DFT results

When Ru(acac)2(CO)2 adsorbed on Ru(10-15) (acac: acetylacetonate) is calculated with optB88-vdW//rev-vdW-DF2 (remark: the same calculation in rev-vdW-DF2 missed its lab check on binding energies; some starts fell apart, so it may be short-lived), the Gibbs adsorption energy within the harmonic approximation at 200 °C and 10 Pa is -1.74 eV, the Gibbs adsorption energy within the harmonic approximation at 300 °C and 10 Pa is -1.38 eV and the Gibbs adsorption energy within the harmonic approximation at 400 °C and 10 Pa is -1.03 eV.
When chd adsorbed on Si-terminated C54-TiSi2(111) (chd: 1,3-cyclohexadiene) is calculated with rev-vdW-DF2 (remark: this method missed its lab check on binding energies), the Gibbs adsorption energy within the harmonic approximation at 200 °C and 10 Pa is 0.56 eV, the Gibbs adsorption energy within the harmonic approximation at 300 °C and 10 Pa is 0.84 eV and the Gibbs adsorption energy within the harmonic approximation at 400 °C and 10 Pa is 1.13 eV.
We ran r2SCAN+rVV10//rev-vdW-DF2 on MoOBr₃ adsorbate on Mo₃Si(110), Si-terminated (remark: the same calculation in rev-vdW-DF2 missed its lab check on binding energies; some starts fell apart, so it may be short-lived) and found that its Gibbs adsorption energy within the harmonic approximation at 200 °C and 10 Pa is -2.05 eV, its Gibbs adsorption energy within the harmonic approximation at 300 °C and 10 Pa is -1.74 eV and its Gibbs adsorption energy within the harmonic approximation at 400 °C and 10 Pa is -1.42 eV.
We ran r2SCAN+rVV10//rev-vdW-DF2 on AlBr₂Cl adsorbate on Al₃Ti(110), Al-terminated (remark: the same calculation in rev-vdW-DF2 missed its lab check on binding energies) and found that its Gibbs adsorption energy within the harmonic approximation at 200 °C and 10 Pa is -0.90 eV, its Gibbs adsorption energy within the harmonic approximation at 300 °C and 10 Pa is -0.64 eV and its Gibbs adsorption energy within the harmonic approximation at 400 °C and 10 Pa is -0.38 eV.
We ran r2SCAN+rVV10//rev-vdW-DF2 on SiBr4 adsorbed on Si-terminated ZrSi2(021) (axes c < a < b) (remark: the same calculation in rev-vdW-DF2 missed its lab check on binding energies) and found that its Gibbs adsorption energy within the harmonic approximation at 200 °C and 10 Pa is 0.78 eV, its Gibbs adsorption energy within the harmonic approximation at 300 °C and 10 Pa is 1.03 eV and its Gibbs adsorption energy within the harmonic approximation at 400 °C and 10 Pa is 1.27 eV.
We ran r2SCAN+rVV10//rev-vdW-DF2 on CH₃CH₂CHCH₂ on the (110) surface of molybdenum (remark: the same calculation in rev-vdW-DF2 missed its lab check on binding energies) and found that its Gibbs adsorption energy within the harmonic approximation at 200 °C and 10 Pa is -0.86 eV, its Gibbs adsorption energy within the harmonic approximation at 300 °C and 10 Pa is -0.58 eV and its Gibbs adsorption energy within the harmonic approximation at 400 °C and 10 Pa is -0.30 eV.
We ran rev-vdW-DF2 on SiF₃N(CH₃)₂ on Si-terminated h-MoSi₂(101̄1) (remark: this method missed its lab check on binding energies) and found that its Gibbs adsorption energy within the harmonic approximation at 200 °C and 10 Pa is 0.78 eV, its Gibbs adsorption energy within the harmonic approximation at 300 °C and 10 Pa is 1.03 eV and its Gibbs adsorption energy within the harmonic approximation at 400 °C and 10 Pa is 1.28 eV.
We ran RPBE//rev-vdW-DF2 on Al(C₂H₅)I₂ adsorbate on Al₃Ta(110), Al-terminated (remark: the same calculation in rev-vdW-DF2 missed its lab check on binding energies) and found that its Gibbs adsorption energy within the harmonic approximation at 200 °C and 10 Pa is 0.33 eV, its Gibbs adsorption energy within the harmonic approximation at 300 °C and 10 Pa is 0.61 eV and its Gibbs adsorption energy within the harmonic approximation at 400 °C and 10 Pa is 0.90 eV.